r2SCAN with semicore states predicts that an O atom (bonded to 3 In and 1 Zn at 1.99 to 2.37 Å) in amorphous InGaZnO4 (cooled at 270 K/ps) (defect-free, quenched sample 3) (remark: such values missed their lab check; a learned potential made the glass) has a ¹⁷O NMR quadrupolar coupling parameter C_Q of -2.46 MHz.